At the r2SCAN level, a Si dangling bond (backed by three Si, a centre of the Pb family) near the interface of SiO2 on Si(111) (0.8 Å into the Si from interface 2) (remark: one site in one model; the same calculation in HSE06 failed its lab check) shows a Fermi energy relative to the Si VBM at which charge states 0 and -1 are equally stable of 0.70 eV.
According to ωB97X-D3(BJ), gaseous ZrCl2(NMe2)⁻ (singlet, anion of: dichloro(dimethylamido)zirconium) has a zirconium–chlorine distance (centre to ligand) of 2.414 angstrom, a Zr–N interatomic distance of 2.036 angstrom, a Cl–Zr–Cl valence angle of 132 degrees and a Cl–Zr–N valence angle of 114 degrees.
According to r2SCAN, a Zn atom (bonded to 4 O; 3.36 Å from the defect) at an O vacancy holding two H (charge 0; as two H on metals; the missing O was bonded to 1 In and 3 Zn; nearest metals Zn at 1.9 Å, Zn at 2.1 Å, Zn at 2.2 Å, In at 2.3 Å and Zn at 3.0 Å) in amorphous In-Zn oxide (In:Zn = 1:3) (remark: not checked against measurements; a learned potential made the glass; with the core hole its sign may differ) has an initial-state chemical shift of the Zn 1s binding energy from its mean in the defect-free film of -0.05 eV and a change in the atom's initial-state Zn 1s binding energy on introducing the defect of 0.06 eV.
According to ωB97M-V//ωB97X-D3(BJ), the reactant complex (RC) for the ligand-exchange reaction HfCl$_{4}$ + Zn(C$_{2}$H$_{5}$)$_{2}$ → Hf(C$_{2}$H$_{5}$)Cl$_{3}$ + Zn(C$_{2}$H$_{5}$)Cl in the gas phase (singlet state) (remark: not checked against measurements) has a 298 K enthalpy referenced to the isolated reactants of -27.2 kJ mol⁻¹.